| Compound | Symmetry | System | Functional | Remark | Phonon-limited resistivity at 300 K [μΩ cm] | experiment |
|---|---|---|---|---|---|---|
| BaNiSnGe2 | #107 | - | DFT-PBEsol | - | 17.2 | - |
| PtAlSi | #129 | - | DFT (r2SCAN) | - | 12.4 | - |
| LaAl3 | Pm-3m | - | DFT-PBEsol | - | 15.8 | - |
| WMoRu3Ag3 | #38 | - | DFT (r2SCAN) | - | 65.7 | - |
| LaCoIn5 | #123 | - | DFT-PBEsol | - | 13.8 | - |
| dihafnium nitride | #164 | - | DFT-PBEsol | - | 43.6 | - |
| TiNbAl4 | #38 | - | DFT-PBEsol | - | 16.7 | - |
| Y4Zr | #87 | - | DFT-PBEsol | - | 54.3 | - |
| TaIrRhNi | #47 | - | DFT-PBEsol | - | 19.5 | - |
| PtCuAgZn | #99 | - | DFT-PBEsol | - | 4.8 | - |
| Ta2Ru2IrCo3 | #12 | - | DFT-PBEsol | - | 18.8 | - |
| ScCuSn | #186 | with the lattice vectors of ScPtSn | DFT (r2SCAN) | doubtful | 23.8 | - |
| IrPt | #166 | with the lattice vectors of IrRh | DFT (r2SCAN) | - | 6.9 | - |
| Sr2IrGe | #38 | - | DFT-PBEsol | - | 37.6 | - |
| IrRh2 | I4/mmm | - | DFT-PBEsol | - | 5.1 | - |
| Li2PdAl | F-43m | - | DFT (r2SCAN) | - | 7.6 | - |
| PtNiCu2 | I-4m2 | - | DFT (r2SCAN) | - | 10.8 | - |
| YZr3Al8 | #160 | - | DFT-PBEsol | doubtful | 35.4 | - |
| Y2Sc2Si2N | #139 | - | DFT (r2SCAN) | - | 107.7 | - |
| NbRuMo4 | #156 | - | DFT-PBEsol | - | 34.2 | - |
| NbTi5C3N3 | #99 | - | DFT-PBEsol | - | 21.3 | - |
| V2CuCS2 | #156 | - | DFT (r2SCAN) | doubtful | 209.2 | - |
| LaPdIn2Si | #44 | - | DFT-PBEsol | - | 29.6 | - |
| CaLuZn | #107 | - | DFT-PBEsol | - | 46.9 | - |
| ZrIn2Ga | P4/mmm | - | DFT-PBEsol | - | 18.0 | - |
| ZrAgAl | #107 | - | DFT-PBEsol | - | 15.8 | - |
| RuRh4Al5 | #123 | with the lattice vectors of RuCo4Al5 | DFT-PBEsol | - | 3.8 | - |
| ZrTaN | P4/nmm | - | DFT (r2SCAN) | - | 21.6 | - |
| Ta2RuAl | #71 | - | DFT (r2SCAN) | - | 24.7 | - |
| MoIrGe | F-43m | - | DFT-PBEsol | - | 28.9 | - |
| fcc palladium | - | (110)-plane biaxial strain: +1.6% | DFT (r2SCAN) | - | 9.9 | unstrained Pd (Fm-3m): resistivity 10.8 μΩ cm (bulk value) |
| CaPdZnGa2 | #119 | - | DFT (r2SCAN) | - | 18.7 | - |